Calculated properties

Crystal  Case  Theory  Remark  Adsorption energy, negative when adsorption is favourable [eV]
AlMe2Cl adsorbed on amorphous SiO2 with 4.1 OH per nm²  coverage 0.69 per nm², intact  RPA+rSE@PBEsol//r2SCAN+rVV10  not checked against measurements; one small patch, and a learned potential made the glass; counts from the monomer, though the vapour can be largely dimers; the surface is metastable, as it has a lower form  -1.46